Computed values

We ran r²SCAN+rVV10 on cesium zirconium chloride (space group P-3m1) and found that its net magnetic moment is 0.00 μB per atom. We ran PBE on Tm3O6B (space group R-3) (remark: 4f levels left out) and found that its theoretical band gap is 4.30 eV. We ran HSE06 on Li2LuYO4 (space group Pmc21) and found that its theoretical least direct gap is 6.30 eV, its density is 5.90 g/cm³ and its energy above competing phases is 1 meV/atom. When Ba6Cs3Ge2Cl7 (space group P-31m) is calculated with r2SCAN, the theoretical least direct gap is 0.52 eV. We ran r2SCAN on NbMn4Al8 (space group I4/mmm) and found that its volume is 14.6 Å³ per atom. When CoNbH3 (space group Cmcm) is calculated with r2SCAN, the largest atomic moment is 0.76 μB, the magnetisation is 0.00 T, the size of the spin polarisation at Fermi level is 0.0 % and the lead of parallel spins over the best other order is -22 meV per magnetic atom. We ran HSE06 on BiSb(BO3)2 (space group P21) and found that its formation energy is -1.85 eV per atom. We ran r2SCAN on VCsCl6 (space group F-43m) and found that its net magnetic moment is 0.00 μB per atom.